{"compound": "lithium calcium oxide (Li2CaO2)", "space_group": "#164", "method": "r²SCAN", "average LO phonon energy [meV]": 77}